Calculated properties

crystal	space group	system	method	remark	result
3C-SiC	F-43m	Au on Si's site, 3C polytype, charge +1, spin 1, about C1 symmetry, nucleus: C with 3 Si at 1.86 to 1.89 Å and 1 Au at 2.11 Å, 3.46 Å from the atom with the most spin	r2SCAN on HSE06 geometries	the ground state is unsure; in a test radical the isotropic part was over 25% off the all-electron value	¹³C Fermi contact term a 25.6 MHz; dipolar part of the ¹³C hyperfine interaction, (A∥ − A_iso)/2 14.5 MHz
cubic C	Fd-3m	sulfur substitutional next to a sulfur substitutional (S_C–S_C), charge -1, spin 1/2, about Cs symmetry, nucleus: C with 4 C at 1.54 to 1.56 Å, 3.97 Å from the atom with the most spin	HSE	-	¹³C Fermi contact term a 21.4 MHz; dipolar part of the ¹³C hyperfine interaction, (A∥ − A_iso)/2 1.84 MHz; Voronoi spin population of the atom 0.015 electrons; integrated s spin density inside the atomic PAW sphere 0.003 electrons; p contribution to the site's PAW-sphere spin magnetisation 0.009 electrons